Calculated properties

formula & space group & system & functional & remark & result \\
\hline
the aqueous cleavage of the Ta-O bond of TaO(OH)2-OTaO(OH)2 (a cluster model of Ta2O5) by water & - & 1 further explicit water, in pure water, hydrolysis & ωB97M-V/C-PCM//B3LYP-D4 & this method missed its lab check; the change with temperature is unreliable; rough, as its top isn't a saddle; the metal has fewer neighbors than in many solids, so may react far more easily than its film; the metal may hold too few waters; ωB97M-V's barriers on metals are below measured ones; forms with a further bridge, which can be much lower, were left out & log10 of the reaction rate per bond in 1/s from the Eyring equation for pure water at 80 °C -0.8; log10 of the reaction rate per bond in 1/s from the Eyring equation for pure water at 160 °C 1.5 \\
SiHCl3 + GeH4 → SiH2Cl2 + GeH3Cl (gas-phase ligand exchange) & - & - & ωB97X-D3(BJ) & - & entropy of activation at 298 K with respect to the free reactants (singlet channel, 1 bar standard state) -130.7 J/(mol K); zero-point vibrational energy contribution to the enthalpy of activation from separated reactants along the singlet path 5.0 kJ mol⁻¹ \\
HCOOH* → CHOH* + O* on Ir(111) with 2.5 Me-amd per nm² & - & 1.61 nm² cell, Me-amd: N,N'-dimethylacetamidinate & harmonic transition-state theory on r2SCAN+rVV10//rev-vdW-DF2 & the same calculation in rev-vdW-DF2 missed its lab check on clean surfaces' barriers & log10 k_fwd (s⁻¹) at 200 °C 2.0; log10 k_fwd (s⁻¹) at 300 °C 3.5; log10 k_fwd (s⁻¹) at 400 °C 4.5; base-10 logarithm of the per-site reverse rate constant in s⁻¹ at 300 °C and unit coverages 7.8 \\
Al2Pt & Fm-3m & vacancy-mediated migration of osmium, on Al's site, paired with a vacancy of Al & optB86b-vdW on r2SCAN geometries & not checked against measurements; activation energies built on it missed their lab check & migration barrier in all three dimensions 2.41 eV; peak energy of the highest impurity–vacancy exchange step, measured from the most strongly bound impurity–vacancy pair 2.41 eV \\
hydroxyl-terminated alpha-Al2O3(0001) with 5.1 terminal and 5.1 bridging OH groups per square nanometer & - & C atom (bonded to H and 2 C; one of 5 alike) of intact adsorbed aniline, coverage 0.73 per nm² & r2SCAN ΔSCF on r2SCAN+rVV10 geometries & not checked against measurements; at best metastable, as a reacted form is lower; a bond of the surface opens & C 1s XPS chemical shift vs. C bonded to H and 2 C in gaseous aniline, mean of 5 such atoms 1.33 eV; initial-state part of the C 1s shift (relative to C bonded to H and 2 C in gaseous aniline, a mean over 5 such atoms) 2.04 eV; final-state (screening) part of the C 1s shift (relative to C bonded to H and 2 C in gaseous aniline, a mean over 5 such atoms) -0.71 eV \\
a-Ga2O3 & - & defect-free, quenched sample 7 & HSE06 ΔSCF on r2SCAN geometries & such values missed their lab check; a learned potential made the glass & shift of the average ΔBE (O 1s − Ga 2p) from its value in crystalline β-Ga2O3 -0.08 eV \\
hydroxylated (-111) surface of monoclinic ZrO2, bearing 4.5 bridging OH groups per square nanometre & - & reaction O-H* + TaCl5 → O-TaCl4* + HCl (first ligand exchange), 1.33 nm² cell & r2SCAN+rVV10 & this method missed its lab check on barriers; a more strongly bound state lies off this path; the saddle covers only part of the step & E_a from the adsorbed state 0.50 eV \\
a-InZnO (In:Zn = 1:2) & - & O atom (neighbours Zn at 1.92 Å (which has 4 O), Zn at 1.94 Å (3 O), Zn at 2.05 Å (4 O), In at 2.14 Å (6 O); 2.52 Å from the defect) at an O vacancy (charge 0; the missing O was bonded to 2 In and 2 Zn; nearest metals Zn at 1.7 Å, In at 1.8 Å, In at 2.1 Å, Zn at 2.9 Å and Zn at 3.5 Å), 1 eV broadening, energy scale calibrated to ZnO's measured peak & r2SCAN with a full core hole & such values missed their lab check; a learned potential made the glass; it may ionize in a larger cell & oxygen K-edge photoabsorption onset (defined by σ reaching 0.25 Mb) 531.92 eV; O K-edge XAS centroid (528–548 eV) 538.79 eV; energy position of peak 1 of 4 in the O K-edge X-ray absorption near-edge structure 534.0 eV; energy of the 2nd of 4 peaks in the O K-edge XANES 537.0 eV; energy of the 3rd of 4 absorption maxima at the oxygen K edge 539.3 eV; oxygen K-edge absorption peak energy (4th of 4 peaks) 546.2 eV \\